Formula  System  Theory  Surface formation energy [J/m^2]
cubic double perovskite Sr2CrTaO6  (100) facet  r²SCAN+U  1.4